Simulation summary

[DD-r2SCAN] bixbyite O3Y2, pair made of an aluminum-on-yttrium substitution and a silicon-on-yttrium substitution, charge-state-specific ground-state geometry (remark: not checked against measurements): relaxation volume (charge -1, Fermi level at the valence band top) = -8.7 Å³, relaxation volume (charge -1, Fermi level at the conduction band bottom) = -13.4 Å³, slope of the formation energy with tensile biaxial strain in the (001) plane (charge -1, Fermi level at the valence band top, minimum over orientations) = 46 meV/%, slope of the formation energy with tensile biaxial strain in the (001) plane (charge -1, Fermi level at the valence band top, maximum over orientations) = 111 meV/%, slope of the formation energy with tensile strain under uniaxial stress along [110] (charge -1, Fermi level at the valence band top, minimum over orientations) = 4 meV/%, slope of the formation energy with tensile strain under uniaxial stress along [110] (charge -1, Fermi level at the valence band top, maximum over orientations) = 76 meV/%
[ωB97M-V/SMD//B3LYP-D4] cleavage of the Si–Si bond in the Si cluster model Si(SiH3)2(OH)-SiH3 by aqueous OH⁻, 2 added explicit waters, c(etchant) = 1 mol/L, along the associative path (remark: this method missed its lab check; the change with temperature is unreliable): Gibbs energy barrier at 80 °C (largest rise from the reactants or any minimum reached first) = 56.3 kJ/mol, log10 of the Eyring rate per bond in s⁻¹ (80 °C, 1 mol/L of etchant) = 4.5
[rev-vdW-DF2] dissociative loss of I from Al(CH3CH(CH2)CH3)3I* to Al(CH3CH(CH2)CH3)3* + I* on Al/Cu-terminated η2-CuAl(001), with b < c < a (remark: this method puts whole depositions too far uphill; a pose with a barely broken bond is lower): reaction energy (each species adsorbed separately) = -0.34 eV
[RPBE] silver interfacial diffusion at the coincidence-lattice interface of Ru(0001) against Ti-terminated TiN(111), coincidence-site match of 16:13 surface cells, θ = 13.9°, TiN strain 0.3%, 0.3% (remark: the same calculation in r2SCAN missed its lab check; an idealized interface): energy of the substitutional Ag above the most stable state of Ag there = 0.00 eV, energy of the pair of substitutional Ag and a vacancy on Ru sites above the most stable state of Ag there = 1.28 eV